First-principles data

Compound	Symmetry	Case	Method	Result
orthorhombic KLuMgS3	Cmcm	-	the Bethe-Salpeter equation (on r2SCAN's bands)	binding energy of the lowest singlet exciton by the Bethe-Salpeter equation 0.537 eV; height of the first bright exciton above the lowest singlet 0.000 meV; separation of the lowest singlet from the first that isn't dark 0.000 meV; total oscillator strength of the first bright exciton 1.52 per nm³; best-polarised oscillator strength of the first bright exciton 4.6 per nm³; height of the lowest singlet exciton above the lowest triplet 143.7 meV
cubic Rb2CuIrF6	Fm-3m	-	the Bethe-Salpeter equation (on r2SCAN's bands)	binding energy of the lowest singlet exciton by the Bethe-Salpeter equation 0.582 eV; height of the first bright exciton above the lowest singlet 203 meV; total oscillator strength of the first bright exciton 5.34 per nm³; height of the lowest singlet exciton above the lowest triplet 430.2 meV
KCaH3	Pm-3m	-	the Bethe-Salpeter equation (on r2SCAN's bands)	binding energy of the lowest singlet exciton by the Bethe-Salpeter equation 1.038 eV; height of the first bright exciton above the lowest singlet 121 meV; total oscillator strength of the first bright exciton 9.33 per nm³; best-polarised oscillator strength of the first bright exciton 9.3 per nm³; height of the lowest singlet exciton above the lowest triplet 385.7 meV
CsScO2	Pna21	gap: G0W0	the Bethe-Salpeter equation (on r2SCAN's bands)	binding energy of the lowest singlet exciton by the Bethe-Salpeter equation 0.482 eV; separation of the lowest singlet from the first that isn't dark 240 meV; height of the lowest singlet exciton above the lowest triplet 40.2 meV